Calculated properties

α-Al2O3 (space group R-3c, rhombohedral), aluminum-site lanthanum (La_Al), charge +1, spin 1/2, about C1 symmetry, nucleus: Al with 6 O at 1.78 to 2.05 Å, 2.01 Å from the atom with the most spin | r2SCAN on HSE06 geometries (remark: the isotropic part lacks core polarization) | ²⁷Al isotropic hyperfine coupling constant: -10.8 MHz | ²⁷Al dipolar hyperfine coupling b (A∥ = a_iso + 2b): 0.59 MHz